- Mg2Cd2SeS3 (space group P1, triclinic): SCAN+rVV10 electron effective mass 0.21 electron masses
- MgGa2O4 (space group Cmcm, orthorhombic): LDA electron effective mass 0.26 electron masses
- Cd2Zn3SSe4 (space group R3m, rhombohedral): vdW-DF2 electron effective mass 0.09 electron masses
- CsCuTe (space group P63/mmc): PBEsol+U electron effective mass 0.13 electron masses